Crystal	Case	Functional	Remark	Result
a-InGaZnO4 model prepared by cooling at 3 K/ps	O atom (bonded to 1 In, 1 Ga and 1 Zn; 3.66 Å from the defect) at an O vacancy with one H 2.4 Å away (charge -1; as H on metal; the missing O was bonded to 2 Ga and 1 Zn; the metals nearest to the vacant site are Zn at 1.4 Å, Ga at 1.4 Å, Ga at 2.0 Å, Zn at 3.4 Å and Zn at 3.7 Å)	LAK on r2SCAN geometries	such values missed their lab check; a learned potential made the glass; it may ionize in a larger cell; metals trap two of the electrons, and in HSE06 such forms are almost never as stable as charge +1	nuclear quadrupole coupling constant C_Q of ¹⁷O 4.17 MHz
clean Ru(0001)	band of the antisymmetric Ga-C stretch of CH3 bonded to Ga (one mode per cell) at the reacting site after the step GaMe3 → GaMe2* + Me*, computational cell 1.0 nm² in area	r2SCAN+rVV10	the product may have lower forms	avg. bond length (stretching bonds) 1.990 Å; bond-projected interatomic force constant in Cartesian coordinates 9.2 eV/Å²
Sn(NMe2)4 adsorbed on bare Ti(0001)	coverage 0.84 per nm², reacted: split into SnC2H6N (on Ti), C2H5N (on Ti), 3 × H (on Ti), C2H6N (on Ti) and C2H4N (on Ti), 3 Sn-N and 3 C-H bonds opened	vdW-DF2	may include a change of the slab's magnetic state	shortest bond from adsorbate Sn to surface Ti 2.64 Å
AlH3(N(CH3)3) adsorbate on Rh(111) predosed with 9.9 F per square nanometre	slab area 1.01 × 10⁻¹⁴ cm² per cell	optB88-vdW//rev-vdW-DF2	the same calculation in rev-vdW-DF2 missed its lab check on clean surfaces; an adsorbed state may be short-lived; it may split as it lands	surface binding energy of the adsorbate, Eb (negative if bound) -3.49 eV; ΔE_ads relative to the clean surface (positive = weaker adsorption) 0.35 eV